beta-Ga2O3 (C2/m), Ca on Ga's site next to Cl on O's site, charge +1, spin 1/2, on the O site with 3 Ga at a mean 1.91 Å and the Ga site with 6 O at a mean 2.00 Å, about C1 symmetry, nucleus: O with 3 Ga at 1.86 to 1.96 Å, 2.71 Å from the atom with the most spin | HSE | net p spin on the atom (in its PAW sphere) 0.043 electrons
alpha-alumina (R$\bar{3}$c, rhombohedral), cadmium substitutional on aluminum, charge +1, spin 1, about C3 symmetry, nucleus: O with 3 Al at 1.88 to 2.01 Å and 1 Cd at 2.15 Å, with the most spin, mean of 3 alike | HSE | net p spin on the atom (in its PAW sphere) 0.246 electrons
baddeleyite (zirconia), pair made of a carbon substitutional on oxygen and a nitrogen substitutional on oxygen, charge 0, spin 1/2, on the O site with 4 Zr at a mean 2.21 Å and the O site with 3 Zr at a mean 2.09 Å, about C1 symmetry, nucleus: N with 1 C at 1.41 Å and 3 Zr at 2.11 to 2.56 Å, part of the defect and with the most spin | HSE (remark: this charge is never the stable one) | net p spin on the atom (in its PAW sphere) 0.230 electrons
monoclinic hafnium oxide, pair made of a lutetium substitutional on hafnium and the oxygen vacancy, charge 0, spin 1/2, on the O site with 3 Hf at a mean 2.08 Å, about C1 symmetry, nucleus: O with 3 Hf at 2.04 to 2.17 Å, 3.73 Å from the atom with the most spin | HSE | net p spin on the atom (in its PAW sphere) 0.006 electrons
wurtzite AlN (P63mc), Hf on Al's site next to interstitial N, charge +1, spin 1/2, about C1 symmetry, nucleus: N with 1 N at 1.34 Å, 2 Al at 1.86 to 1.93 Å and 1 Hf at 2.14 Å, part of the defect, 1.34 Å from the atom with the most spin | HSE | net p spin on the atom (in its PAW sphere) 0.190 electrons
zircon-type ZrSiO$_{4}$, lanthanum substitutional on zirconium, charge +1, spin 1, about C1 symmetry, nucleus: O with 1 Si at 1.68 Å, 1 Zr at 2.23 Å and 1 La at 2.60 Å, 5.15 Å from the atom with the most spin | HSE (remark: the defect's images may have set the spin's place) | net p spin on the atom (in its PAW sphere) 0.444 electrons
hexagonal gallium nitride, pair made of an aluminum substitutional on gallium and a beryllium substitutional on gallium, charge 0, spin 1/2, about Cs symmetry, nucleus: N with 1 Al at 1.90 Å and 3 Ga at 1.96 Å, 2.91 Å from the atom with the most spin | HSE | net p spin on the atom (in its PAW sphere) 0.030 electrons
ordered Hf$_{0.5}$Zr$_{0.5}$O$_{2}$ (Pc, monoclinic), tantalum substitutional on hafnium, polar orthorhombic phase, Hf and Zr in alternate (001) planes, charge -1, spin 1, about C1 symmetry, nucleus: O with 1 Hf at 2.09 Å, 1 Zr at 2.10 Å and 1 Ta at 2.11 Å, 2.11 Å from the atom with the most spin | HSE | net p spin on the atom (in its PAW sphere) -0.002 electrons